Computed values

RbCrF6 (space group R-3)
functional: hybrid DFT (HSE06)
calculated direct gap Eg^dir: 2.95 eV
calculated band gap with SOC: 2.93 eV